Simulation summary

optB88-vdW//rev-vdW-DF2 predicts that the splitting of adsorbed cyclo[C(CH₂CH₃)(SiCl)CHCHCHCH] into surface-bound ethylcyclopentadienyl and SiCl on the nickel-terminated (100) face of δ-phase Ni₂Si (lattice constants b < a < c) (remark: not checked against measurements) has a surface reaction energy ΔE, each adsorbate in its own cell of -0.25 eV.
r2SCAN on r2SCAN+rVV10 geometries gives a Hf atom (in HfI2; bonded to 2 I, and to 2 O of the surface) of the adsorbed product of the step O-H* + O-HfI3* → (O)2HfI2* + HI (earlier: HfI4 binds at O-H and loses I as HI) on amorphous SiO₂ with 4.1 OH groups/nm² (areal coverage of 0.69 per square nanometer) (remark: one small patch, and a learned potential made the glass; the surface is metastable, as it has a lower form; the product may have lower forms) a ground-state q_Bader(Hf) of 2.32 e, a final-state Bader charge of Hf, including the core-hole charge of 2.26 e and an adsorbate Bader electron gain in the core-hole state (overstates charge transfer) of 0.37.
DFT (LDA) predicts that polar orthorhombic (Pca21) Hf₀.₅Zr₀.₅O₂ with Ga on 12.5% of the cation sites and compensating vacancies on 3.12% of the O sites ((111)-oriented film, ε = +2% (biaxial), one Hf₁₄Zr₁₄Ga₄O₆₂ special quasirandom structure, monodomain, x1 along the long cell axis, x3 along P referenced to fluorite) (remark: not checked against measurements; the polar phase is strongly distorted) has an elastic constant C11 of 291 GPa, an elastic constant C22 of 360 GPa, an elastic constant C33 of 366 GPa, an elastic constant C23 of 124 GPa, an elastic constant C13 of 86 GPa and an elastic constant C12 of 118 GPa.
r2SCAN with semicore states gives an O atom (bonded to 2 In, 1 Ga and 1 Zn at 1.91 to 2.25 Å) in amorphous InGaZnO4 of low density (5.24 g/cm³) (defect-free, quenched sample 6) (remark: such values missed their lab check; a learned potential made the glass) a nuclear quadrupole coupling constant C_Q of ¹⁷O of 2.45 MHz.
r2SCAN on r2SCAN+rVV10 geometries gives the adsorbed product of the step SiH2Cl* → SiH2* + Cl* (earlier: SiH2Cl2 dissociates at its bond to Cl) on adsorbate-free Ir (111) facet (areal coverage of 0.98 per square nanometer) (remark: one H had left the Si atom beforehand, which the equation doesn't show; the product may have lower forms) an electron work function (EWF) with adsorbate of 4.92 eV.
ωB97M-V//ωB97X-D3(BJ) predicts that the gas-phase ion-pair formation e⁻ + GaCl(NH2)2 → Ga(NH2)2⁺ + Cl⁻ + e⁻ (remark: not checked against measurements) has an Eth (thermochemical, 0 K) of 7.57 eV.
DFT-HSE06 gives interstitial B in GeAsSe (Pnna) a distance between B and its nearest neighbor Se in the +3 charge state of 2.08 Å and a distance between B and its nearest neighbor Ge in the -1 charge state of 2.08 Å.
r2SCAN+rVV10 gives tetragonal (P42/nmc) ZrO2 with Y on 12.5% of the cation sites and compensating vacancies on 3.12% of the O sites, with the dopants clustered on neighbouring sites (variable-cell relaxation to zero stress, Zr₂₈Y₄O₆₂ supercell) (remark: this method missed its lab check) an average low-frequency dielectric constant at constant strain of 41.7, an ε_min^S (static, smallest principal value) of 21.1, an intermediate principal clamped static permittivity ε^S of 50.9 and a highest principal static relative permittivity at constant strain of 53.2.
r2SCAN+rVV10//rev-vdW-DF2 gives Al(CH3CH(CH2)CH3)2Cl adsorbed on Al/Sc-terminated Al3Sc(111) (remark: the same calculation in rev-vdW-DF2 missed its lab check) an adsorption energy (negative values indicate binding) of -1.96 eV and a reaction energy to form it from solid aluminum and gaseous CH₄, HCl and H₂ of 2.66 eV.
DFT-PBEsol predicts that the fcc Rh Σ5(001) twist GB with N solute (solute coverage of 1.38 nm⁻²) (remark: the same calculation in r2SCAN missed its lab check) has a segregation energy at the most stable site, relative to the most stable site in bulk Rh (negative = bound) of -0.85 eV.
transition-state theory on RPBE//r2SCAN+rVV10 predicts that the etch step *AlBr + *Br → AlBr2(g) (the Al is an adatom, and takes Br from the terrace) on (110) surface of RuAl with 1.0 terrace Br per nm² (surface unit cell of 1.00 nm²) (remark: not checked against measurements; a higher saddle may lie on the way; its electronic state is in doubt; r2SCAN+rVV10's magnetism here may be an artefact; the products lie above the transition state) has a decimal logarithm of the rate constant for surmounting the barrier (s⁻¹) at T = 25 °C of 4.2, a decimal logarithm of the rate constant for surmounting the barrier (s⁻¹) at T = 250 °C of 7.6 and a decimal logarithm of the rate constant for surmounting the barrier (s⁻¹) at T = 600 °C of 9.4.
HSE06-D3(BJ)//r2SCAN+rVV10 gives the reaction [C4H11O3Si]* + Mo(CO)6 → [C4H11O3Si]Mo(CO)5* + CO at a full inhibitor layer of butyltrihydroxysilane (bound by Si(nBu)(OH)3 + NH2* → SiC4H11O3* + NH3; 3.4 per nm²), less one molecule per cell, on non-crystalline Si₃N₄ with 4.3 surface NH₂ and 4.3 surface NH per square nanometer (1.16 nm² surface unit cell) (remark: not checked against measurements; an unconfirmed saddle; its edge-sharing tetrahedra may be unusually reactive; one patch of a glass that a learned potential made; the reference layer relaxed to a lower form; the slab has a lower form) a ΔETS (vs. separated reactants) of 0.66 eV and an Ea from the adsorbed state of 1.53 eV.